Calculated properties

AlGa₂SbTe₆ in #2; r2SCAN+rVV10; formation enthalpy -0.31 eV per atom
CoCr₂VAs₃ in #12; r2SCAN+rVV10 (remark: the magnetic order is undecided); magnetic moment 0.31 Bohr magnetons per atom